Simulation summary

Calculations on the gas-phase reaction between WO$_2$Cl$_2$ and SiH$_4$ yielding the addition product W(SiH$_3$O)(OH)Cl$_2$ with transition-state theory with Eckart tunneling on r²SCAN-D4//ωB97X-D3(BJ) (remark: not checked against measurements; needs a change of spin, so may be far slower; may be far slower at low pressure; a path in another spin may be far faster; strong spin-orbit coupling is left out) yield a decadic logarithm of the infinite-pressure rate coefficient in cm³ s⁻¹ molecule⁻¹ for the singlet route at 100 °C of -39.9, a decadic logarithm of the infinite-pressure rate coefficient in cm³ s⁻¹ molecule⁻¹ for the singlet route at 200 °C of -34.4, a decadic logarithm of the infinite-pressure rate coefficient in cm³ s⁻¹ molecule⁻¹ for the singlet route at 300 °C of -30.8 and a decadic logarithm of the infinite-pressure rate coefficient in cm³ s⁻¹ molecule⁻¹ for the singlet route at 400 °C of -28.1.
With transition-state theory on HSE06-D3(BJ)//r²SCAN+rVV10, we obtain for the reaction O-[C6H11]* + HfCl4 → O-HfCl3* + [C6H11]Cl at a full inhibitor layer of 3-hexyne (bound by hexyne + H* → C6H11*; 2.7 per nm²), less one molecule per cell, on model native oxide of Mo: a-MoO$_3$, 4.1 OH nm⁻² (1.46 nm² supercell, gas pressure 10 Pa) (remark: not checked against measurements; a structure isn't fully relaxed; from a constrained structure, not a true saddle; one patch of a glass that a learned potential made; with estimated vibrations) a log10 of the forward rate constant from the adsorbed state (s⁻¹) at 250 °C of -8.5.
With scalar-relativistic LDA, we obtain for the boron–selenium neutral-atom pair in isolation (lowest state found, referenced to the free atoms) (remark: not checked against measurements) an interaction energy at a separation of 0.8 Å of 79.39 eV, an interaction energy at a separation of 0.9 Å of 49.28 eV, an interaction energy at a separation of 1 Å of 29.07 eV, an interaction energy at a separation of 1.1 Å of 15.43 eV, an interaction energy at a separation of 1.2 Å of 6.434 eV and an interaction energy at a separation of 1.3 Å of 0.706 eV.
Calculations on a Ru atom (bonded to 6 C, and to 3 Ir of the surface) of intact adsorbed RuCp2 on bare (111)-oriented iridium surface (at a coverage of 0.98/nm²) with r²SCAN ΔSCF on r²SCAN+rVV10 geometries (remark: not checked against measurements; partly dissociated, with a bond stretched by over 18%; at best metastable, as a reacted form is lower; less sure for a transition metal in a compound) yield a core-level Ru 3d5/2 binding-energy shift (relative to Ru bonded to 10 C in gaseous RuCp2, after adding the adsorbate-free surface's work function) of -0.43 eV, an initial-state part of the Ru 3d5/2 shift (relative to Ru bonded to 10 C in gaseous RuCp2, after adding the adsorbate-free surface's work function) of 2.52 eV and a final-state (screening) part of the Ru 3d5/2 shift (relative to Ru bonded to 10 C in gaseous RuCp2, after adding the adsorbate-free surface's work function) of -2.95 eV.
Calculations on Mg$_{\mathrm{i}}$ in cubic BP (defects of charge +2 at 1 × 10²⁰ cm⁻³, no scattering by free electrons or holes) with PBEsol (partly with r²SCAN force constants) + T-matrix and Boltzmann transport (remark: the same calculation in r2SCAN missed its lab check on dopants that give free carriers; from a small supercell, whose images affect the defect strongly) yield an average phonon-defect scattering rate at 1.5 THz of 0.054 ns⁻¹, an average phonon-defect scattering rate at 2 THz of 0.18 ns⁻¹, an average phonon-defect scattering rate at 3 THz of 1.0 ns⁻¹, an average phonon-defect scattering rate at 4 THz of 4.0 ns⁻¹, an average phonon-defect scattering rate at 6 THz of 42 ns⁻¹ and an average phonon-defect scattering rate at 8 THz of 110 ns⁻¹.
With DFT (r2SCAN), we obtain for N on O's site next to interstitial H in MgO (space group Fm-3m) (charge 0, C3v symmetry, atom: the defect's H, with 1 N and 3 Mg as neighbours) a largest principal self-force constant with all other atoms frozen of 41.6 eV/Å², a self-force constant along the middle principal axis with the rest of the lattice frozen of 5.09 eV/Å², a lowest eigenvalue of the single-atom Hessian (all other atoms frozen) of 5.05 eV/Å² and a harmonic zero-point energy difference (H minus D) of 100 meV.
With DFT (LDA), we obtain for Sc-doped GaN in the planar-constrained layered hexagonal phase (25% overall cation substitution, dopants only in every other (0001) plane) (Ga$_{36}$Sc$_{12}$N$_{48}$ supercell, cell shape and volume relaxed to zero stress) (remark: not checked against measurements) a ΔE vs. wurtzite (B4) of 269.9 meV per formula unit.
With DD-RSH-CAM, we obtain for P$_{\mathrm{i}}$ in diamond cubic Si (space group Fd-3m, no. 227) (remark: a lower state may be missing; a charge may not be stable; this method missed its lab check) a (0/1+) defect level above the top of the valence band of 0.63 eV, a (0/1+) defect level below the bottom of the conduction band of 0.46 eV, a (1−/0) defect level above the top of the valence band of 0.68 eV and a (1−/0) defect level below the bottom of the conduction band of 0.41 eV.